Computed values

- TiAlN2 (I41/amd), interstitial I, most stable site, I takes a site of N and pushes that atom out, I next to 3 Al and 3 Ti and 11 N, host N displaced off the lattice sites: DFT (r2SCAN) vibrational energy ħω of I in the fixed host (lowest of three modes) 27 meV, vibrational energy ħω of I in the fixed host (middle of three modes) 29 meV, vibrational energy ħω of I in the fixed host (highest of three modes) 33 meV